Computed values

With LAK on r²SCAN geometries, we obtain for an O atom (bonded to 3 In, 1 Ga and 1 Zn; 2.75 Å from the defect) at interstitial H (charge -1; as a hydroxyl; nearest metals Zn at 2.5 Å, Zn at 2.6 Å, In at 2.6 Å, In at 2.8 Å and Ga at 2.9 Å) in glassy InGaZnO4 (remark: such values missed their lab check; a learned potential made the glass; metals trap two of the electrons, and in HSE06 such forms are almost never as stable as charge +1; includes a lasting rearrangement of the glass; the sign means little, as η is near 1) a ¹⁷O quadrupole coupling constant (C_Q) of -1.77 MHz.